1. monoclinic copper indium aluminum oxide (Cu2InAlO4) in C2/m, +1.6% uniaxial strain along [010]: DFT-PBE (remark: doubtful) hole mass (harmonic mean over directions) 2.450 m_e
2. tetragonal strontium aluminum hafnium oxide (SrAl2HfO6) in P4/mmm: DFT-PBEsol (remark: doubtful) hole mass (harmonic mean over directions) 0.819 m_e
3. monoclinic B4N3P in Cm, -0.75% biaxial strain in the (001) plane: GFN1-xTB (tight binding) hole mass (harmonic mean over directions) 0.540 m_e, energy relative to the unstrained cell 1.758 meV/atom, mean in-plane stress, positive in tension -5.082 GPa
4. tetragonal lead zirconium titanium oxide (Pb2ZrTiO6) in P4/mmm: DFT-PBEsol hole mass (harmonic mean over directions) 0.431 m_e, shear modulus (Hill average) 89.31 GPa, Young's modulus (Hill average) 229.7 GPa, elastic constant C11 298.2 GPa, elastic constant C12 136.2 GPa [measured: PbZr0.5Ti0.5O3 (alloy): shear modulus 30 GPa (ceramic, sample possibly porous)]
5. trigonal Mo2S3Se in P-3m1: PBE+D3(BJ) hole mass (harmonic mean over directions) 0.848 m_e
6. monoclinic lutetium indium tantalum oxide (LuInTa2O8) in P2, +3% biaxial strain in the (001) plane, other dimensions held: DFT-PBEsol (remark: doubtful) hole mass (harmonic mean over directions) 1.812 m_e
7. tetragonal strontium zirconium hafnium oxide (Sr2ZrHfO6) in P4/mmm: DFT-PBE (remark: doubtful) hole mass (harmonic mean over directions) 1.300 m_e
8. tetragonal ScAsO4 in I4_1/a: DFT-PBEsol (remark: doubtful) hole mass (harmonic mean over directions) 1.548 m_e